DFT results

## Al$_2$CuRh (space group P4mm, #99)
BLYP results
density of electronic states g(E) within roughly 0.2 eV on either side of the Fermi level: 0.463 states/eV per atom
average v$_F$: 4.808 10⁵ m/s

## AgScOSe (space group Pmm2), on the lattice of AgAlOSe
LDA results
remark: doubtful
density of electronic states g(E) within roughly 0.2 eV on either side of the Fermi level: 0.214 states/eV per atom

## ordered Ta$_{0.5}$Nb$_{0.5}$N (space group Imm2, #44), -1% (100) biaxial strain
PBE results
density of electronic states g(E) within roughly 0.2 eV on either side of the Fermi level: 0.073 states/eV per atom

## IrRhCu6 (space group P-6m2), +1.6% biaxial strain in the (0001) plane
PBEsol results
density of electronic states g(E) within roughly 0.2 eV on either side of the Fermi level: 0.921 states/eV per atom
mean biaxial stress (tension positive): 5.371 GPa

## MAX-phase CGeV$_2$, lattice fixed to that of Cr$_2$CGe
rSCAN results
density of electronic states g(E) within roughly 0.2 eV on either side of the Fermi level: 0.565 states/eV per atom

## Au$_3$PdSn$_4$ (space group P2/m, #10), +2% [100] uniaxial strain
PBE results
density of electronic states g(E) within roughly 0.2 eV on either side of the Fermi level: 0.337 states/eV per atom
energy relative to the unstrained structure: 2.554 meV/atom
stress along the uniaxial loading direction (positive for tension): 1.753 GPa

## Sc2PBr (space group P4/mmm), at 4 GPa
RPBE results
density of electronic states g(E) within roughly 0.2 eV on either side of the Fermi level: 1.185 states/eV per atom
average v$_F$: 2.643 10⁵ m/s

## Mg$_2$Ni$_2$Sn (space group P4/mbm, #127)
r²SCAN results
density of electronic states g(E) within roughly 0.2 eV on either side of the Fermi level: 0.579 states/eV per atom

## SrCaZrMoO6 (space group Pmmm), same cell size and shape as SrCaZrMnO6
PBEsol results
density of electronic states g(E) within roughly 0.2 eV on either side of the Fermi level: 0.300 states/eV per atom

## AgCu$_2$Ni (space group P$\bar{3}$m1, #164)
SCAN results
density of electronic states g(E) within roughly 0.2 eV on either side of the Fermi level: 0.478 states/eV per atom
average v$_F$: 5.951 10⁵ m/s
degree of spin polarisation around E$_F$: -29.18 %

## CoCu$_4$NiSn$_2$ (space group Amm2, #38), +2.4% [001] uniaxial strain
TPSS results
density of electronic states g(E) within roughly 0.2 eV on either side of the Fermi level: 0.561 states/eV per atom

## Co2Si (space group P63/mmc), at 16 GPa
rSCAN results
density of electronic states g(E) within roughly 0.2 eV on either side of the Fermi level: 0.678 states/eV per atom

## Hf$_2$N$_4$RuSi (space group Pmmm, #47)
PBE results
density of electronic states g(E) within roughly 0.2 eV on either side of the Fermi level: 0.406 states/eV per atom
degree of spin polarisation around E$_F$: -11.51 %
largest atomic spin magnetic moment: 0.634 μB

## rock-salt yttrium arsenide
PBE results
density of electronic states g(E) within roughly 0.2 eV on either side of the Fermi level: 0.111 states/eV per atom
arithmetic mean of the Voigt and Reuss shear moduli: 50.93 GPa
Hill Young's modulus E$_H$: 125.0 GPa
elastic constant C$_{11}$: 179.2 GPa
elastic constant C$_{12}$: 25.00 GPa
elastic constant C$_{44}$: 38.35 GPa

## copper aluminum diselenide (CuAlSe$_2$) (space group Amm2, #38), (001) in-plane biaxial strain of +2%, no out-of-plane cell relaxation
rev-vdW-DF2 results
density of electronic states g(E) within roughly 0.2 eV on either side of the Fermi level: 0.222 states/eV per atom
average v$_F$: 7.992 10⁵ m/s
energy relative to the unstrained structure: 9.279 meV/atom
mean biaxial stress (tension positive): 3.476 GPa

## AlB$_3$P$_4$ (space group Imm2, #44)
PBE+D3(BJ) results
remark: doubtful
density of electronic states g(E) within roughly 0.2 eV on either side of the Fermi level: 0.052 states/eV per atom